formula, case, theory, result
gaseous SnCl2(OiPr)⁻, "singlet, anion of: dichloro(isopropoxo)tin", ωB97X-D3(BJ), zero-point energy 2.718 eV
gaseous YCl3(OH2), name: aquatrichloroyttrium, ωB97X-D3(BJ), zero-point energy 0.757 eV; lowest harmonic wavenumber 41 cm-1; highest harmonic wavenumber 3892 cm-1